HfTaCu2Ge4 (P4mm) | DFT (r2SCAN) | mean Bader basin volume (Hf) 13.8 Å³ | mean Bader basin volume (Ta) 15.0 Å³ | mean Bader basin volume (Cu) 12.3 Å³ | mean Bader basin volume (Ge) 17.8 Å³
PtSr2O4 (Cmce, #64) | DFT (r2SCAN) | mean Bader basin volume (Sr) 16.5 Å³ | mean Bader basin volume (Pt) 12.3 Å³ | mean Bader basin volume (O) 13.3 Å³